* Nb3Mo in Fmmm: r2SCAN electronic DOS in a window of about ±0.4 eV centered on the Fermi energy 1.055 states/eV per atom
* In2ZnPdPt2Ti3 in Amm2, No. 38: HSE06 electronic DOS in a window of about ±0.4 eV centered on the Fermi energy 0.506 states/eV per atom
* Pt4Au5 in I4/mmm: r2SCAN electronic DOS in a window of about ±0.4 eV centered on the Fermi energy 0.732 states/eV per atom
* Zn2Ti3N in P4132, No. 213: MS0 electronic DOS in a window of about ±0.4 eV centered on the Fermi energy 0.878 states/eV per atom
* WTi3Si8 in C222, No. 21, In on the Si site (InSi) (next to 9 Si, 4 Ti and 1 W), 1 in 16: r2SCAN electronic DOS in a window of about ±0.4 eV centered on the Fermi energy 0.310 states/eV per atom
* Al5Ni3PtTi in P1, No. 1, neutral Ni monovacancy (VNi) (next to 8 Al, 2 Ni and 2 Pt), 30-atom cell: r2SCAN electronic DOS in a window of about ±0.4 eV centered on the Fermi energy 0.457 states/eV per atom
* W14NbTa in Cmmm, No. 65, neutral W monovacancy (VW) (site 3 of 6), 32-atom cell: r2SCAN electronic DOS in a window of about ±0.4 eV centered on the Fermi energy 0.467 states/eV per atom
* AgPt5Si in P4/mmm, No. 123: TM electronic DOS in a window of about ±0.4 eV centered on the Fermi energy 0.723 states/eV per atom
* Ce2Pt2In in P4/mbm: r2SCAN+D3(BJ)-ATM+SOC (remark: doubtful: the average over energy may be far from the value at the Fermi level itself, and can even change the other way) electronic DOS in a window of about ±0.4 eV centered on the Fermi energy 2.546 states/eV per atom
* BiSnSc4N2 in P-6m2, No. 187, neutral Sn-on-Sc antisite (SnSc) (site 1 of 2), 32-atom cell: PBEsol electronic DOS in a window of about ±0.4 eV centered on the Fermi energy 0.412 states/eV per atom
* Sn2S3Te in P3m1, Bi substituting for Te, 1 in 4: LDA electronic DOS in a window of about ±0.4 eV centered on the Fermi energy 0.273 states/eV per atom
* Al6Rh2CoRu3 in Cmmm, No. 65: PBEsol (remark: doubtful: it relaxed to a cell whose proportions differ from the given one's by over 8%) electronic DOS in a window of about ±0.4 eV centered on the Fermi energy 0.511 states/eV per atom, modulus of rigidity (Hill average) 118.4 GPa, E_VRH 299.2 GPa, highest Γ-point phonon frequency of the simulation cell 385.2 cm^-1, energy relative to the composition-weighted average of RuCoAl2 and RuRhAl2 in their P4/mmm forms 7.414 meV per atom, Voigt-Reuss-Hill Poisson ratio ν_VRH 0.264
* IrTa7 in Pm-3, No. 200, neutral O interstitial (O_i), 32-atom cell: optB86b-vdW electronic DOS in a window of about ±0.4 eV centered on the Fermi energy 0.824 states/eV per atom
* Sn2Ni in Fm-3m, No. 225, neutral Ni monovacancy (VNi), 24-atom cell: HSE06 (remark: doubtful) electronic DOS in a window of about ±0.4 eV centered on the Fermi energy 0.289 states/eV per atom
* SrRhSn in P4/nmm, neutral B interstitial, 24-atom cell: LAK electronic DOS in a window of about ±0.4 eV centered on the Fermi energy 0.712 states/eV per atom
* Sc2AlIn3Te8 in C2/m: r2SCAN electronic DOS in a window of about ±0.4 eV centered on the Fermi energy 0.385 states/eV per atom, energy relative to the composition-weighted average of ScIn2Te4 and ScAl2Te4 in their Imma forms -1.832 meV per atom
* VB3 in C2/m, No. 12, Ga on the B site (Ga_B) (4-fold site), 1 in 18: HSE06 electronic DOS in a window of about ±0.4 eV centered on the Fermi energy 0.144 states/eV per atom
* Mg2ScWO6 in R3, Li substituting for Mg (site 2 of 2), 1 in 8: r2SCAN+D3(BJ)-ATM+SOC electronic DOS in a window of about ±0.4 eV centered on the Fermi energy 0.433 states/eV per atom
* WUN4 in P4/mmm, No. 123: r2SCAN electronic DOS in a window of about ±0.4 eV centered on the Fermi energy 0.322 states/eV per atom, energy relative to the composition-weighted average of UN2 and WN2 in their Fm-3m forms 82.06 meV per atom
* NiPt4Ca2Ge3 in P-4m2, No. 115: optPBE-vdW electronic DOS in a window of about ±0.4 eV centered on the Fermi energy 0.636 states/eV per atom
* Zn4CaSi3 in P4/mmm, No. 123, neutral Ca self-interstitial (Ca_i), 32-atom cell: HSE06 electronic DOS in a window of about ±0.4 eV centered on the Fermi energy 0.162 states/eV per atom
* Rh6ScP4 in P-6, No. 174, Pt on the Rh site (PtRh) (11-fold site), 1 in 18: r2SCAN+SOC electronic DOS in a window of about ±0.4 eV centered on the Fermi energy 0.422 states/eV per atom
* Li2IrCl6 in R-3: r2SCAN+D3(BJ) electronic DOS in a window of about ±0.4 eV centered on the Fermi energy 0.487 states/eV per atom, spin polarization near E_F -50.27 %, maximum atom-resolved spin moment 0.606 μ_B
* Ni4MnSc in F-43m, No. 216: r2SCAN electronic DOS in a window of about ±0.4 eV centered on the Fermi energy 0.740 states/eV per atom, spin polarization near E_F -49.08 %, maximum atom-resolved spin moment 4.119 μ_B